r2SCAN+U run on CsVI₃ (P6₃/mmc) finished: formation energy from the elements = -1.21 eV per atom